First-principles data

compound  functional  remark  energy of formation from SiH4(g) and H2(g) [eV]
SiH2/NiSi(111) with mixed Ni/Si termination  r2SCAN+rVV10//rev-vdW-DF2  the same calculation in rev-vdW-DF2 missed its lab check  -0.79